Computed values

Formula	Symmetry	Method	Result
trigonal ordered CaIn₀.₅Al₁.₅P₂	P3m1, no. 156	r2SCAN	density 3.00 g/cm³; energy above competing phases 71 meV/atom; cohesive energy 3.94 eV/atom
cubic rubidium germanium iodide	-	r2SCAN	density 4.34 g/cm³; energy above competing phases 37 meV/atom; cohesive energy 2.54 eV/atom
orthorhombic Li₂SrTiSe₄	Fddd, no. 70	PBE	density 3.80 g/cm³; energy above competing phases 46 meV/atom; cohesive energy 3.94 eV/atom
tetragonal sodium iron arsenide (NaFeAs)	P4/nmm, no. 129	r2SCAN	density 4.51 g/cm³; cohesive energy 3.28 eV/atom
CaRu2P2	I4/mmm	PBEsol	density 6.45 g/cm³; states at Fermi level 0.28 per eV per atom
RbUF4	P-6	r2SCAN	density 6.77 g/cm³; energy above competing phases -15 meV/atom; cohesive energy 5.27 eV/atom
Y2Ir3Si5	Ibam	r2SCAN	density 9.00 g/cm³; cohesive energy 6.34 eV/atom; states at Fermi level 0.331 per eV per atom
triclinic PdSiBr₇	P1̄, no. 2	r²SCAN+rVV10	density 4.12 g/cm³; energy above competing phases 47 meV/atom; cohesive energy 2.78 eV/atom